compound	symmetry	system	method	midgap formation energy [eV]
Te2O5	P21	Cl replacing O, Wyckoff position 2a at (0.12, 0.35, 0.49), chemical potentials set by the host's decomposition phases	r2SCAN with HSE06 band edges	1.36